Simulation summary

r2SCAN predicts that SnO2 (P42/mnm) with V on 4.17% of the Sn sites (1.1×10²¹ cm⁻³) (periodic array of neutral dopants, at the undoped r2SCAN lattice, no spin-orbit coupling) (remark: not checked against measurements) has a mean energy of the third-lowest minority-spin V d level in the conduction band (above the valence band edge) of 4.92 eV, a bottom of the third-lowest minority-spin V d level in the conduction band (above the valence band edge) of 4.45 eV, a top of the third-lowest minority-spin V d level in the conduction band (above the valence band edge) of 5.39 eV, a filling of the third-lowest minority-spin V d level in the conduction band of 0.0 % and a share on V of the third-lowest minority-spin V d level in the conduction band of 42 %.